Computed values

DFT-r2SCAN predicts that KZnBr₃·2H₂O in #14 has a low-frequency dielectric constant of 6.7.
DFT-r2SCAN gives Sr₃Sc₂O₆ in #139 a low-frequency dielectric constant of 24.8.
DFT-r2SCAN gives Zr2(AsO4)2(SO4) in Cc a low-frequency dielectric constant of 8.8.
r2SCAN+U and HSE06 predicts that Mn(NO₃)₂ in #205 has a low-frequency dielectric constant of 6.5.
DFT-r2SCAN predicts that Ba₂In₂O₅ in #25 has a low-frequency dielectric constant of 16.4.
DFT-r2SCAN predicts that Lu₂WO₆ in #13 has a low-frequency dielectric constant of 20.6.
DFT-r2SCAN gives Hg₂Mo₂O₇ in #2 a low-frequency dielectric constant of 15.6.
r2SCAN and HSE06 predicts that LiSr₃RuO₆ in #167 has a low-frequency dielectric constant of 15.5.
r2SCAN and HSE06 gives CuSn(PO₄)₂ in #11 a low-frequency dielectric constant of 6.8.
DFT-r2SCAN gives Rb2TiO3 in Cmce a low-frequency dielectric constant of 7.8.
r2SCAN and r2SCAN+rVV10 gives ZnS₂O₆F₂ in #147 a low-frequency dielectric constant of 4.7.
r2SCAN+U and HSE06 gives YFeGe2O7 in C2/m a low-frequency dielectric constant of 13.4.
r2SCAN and r2SCAN+rVV10 gives Ba₂Ag₂Se₃ in #12 a low-frequency dielectric constant of 13.6.
DFT-r2SCAN gives CaZn₂As₂ in #164 a low-frequency dielectric constant of 18.9.
DFT-r2SCAN gives ZrTeO₅ in #15 a low-frequency dielectric constant of 16.6.
DFT-r2SCAN predicts that Ca₄Zn₃F₁₄ in #189 (remark: has imaginary modes) has a low-frequency dielectric constant of 14.2.